Calculated properties

spinel Ni$_{2}$GeO$_{4}$, temperature: 600 | Boltzmann equation in PET-OMat, on a structure that the potential relaxed and DFT didn't (remark: without scattering by spins) | MLIP-based phonon thermal conductivity in the b direction at 600 K from Boltzmann transport theory 12.94 W/(m K) | lattice thermal conductivity along [001] at 600 K obtained by solving the BTE with MLIP force constants 12.94 W/(m K)